| Formula | Case | Functional | Remark | Result |
|---|---|---|---|---|
| gaseous Ag(dmae) | name: (2-dimethylaminoethoxo)silver | ωB97M-V//ωB97X-D3(BJ) | not checked against measurements; the ion is at best metastable | AIE 7.15 eV |
| wurtzite gallium mononitride | F in an interstitial position adjacent to H in an interstitial position (F$_\text{i}$–H$_\text{i}$), overall spin moment 1 μB when the defect charge is +1, 0 μB when it is 0, metastable arrangement when it is 0 | HSE06 hybrid DFT | the same atoms are lower as another defect; such barriers missed their lab check, and real ones can be far lower | E$_{b}$,n (classical, CC diagram, q = +1 before capture) 0.39 eV |
| missing oxygen atom in a low-density amorphous InGaZnO$_{4}$ network of 5.24 g/cm³ | simulation cell of 168 atoms, sample ID 3 | HSE06 (relaxed in HSE06) + transition-state theory with r2SCAN prefactors | a learned potential made the glass; not checked against measurements; corrected for the glass's own relaxation | defect diffusivity at 100 °C in charge state +2, as log10(D in cm²/s) -21.9; defect diffusivity at 200 °C in charge state +2, as log10(D in cm²/s) -17.3; defect diffusivity at 300 °C in charge state +2, as log10(D in cm²/s) -14.3; defect diffusivity at 400 °C in charge state +2, as log10(D in cm²/s) -12.2 |
| OH-terminated α-cristobalite SiO$_{2}$(101) with 4.9 single Si-OH groups per nm² | band of the symmetric Si-C stretch of CH3 bonded to Si (mixed with the symmetric Si-O stretch of O bonded to two Si; one mode per cell) at the reacting site before the step O-SiMe3* + AlCl3 → O-AlCl2* + SiMe3Cl (earlier: SiMe3(NMe2) binds at O-H and loses NMe2 as HNMe2), computational cell 1.6 nm² in area | r2SCAN+rVV10 | - | mean internuclear distance r of the bonds taking part in the stretch 1.860 Å; Cartesian harmonic force constant k coupling the two atoms along their bond 15.3 eV/Å² |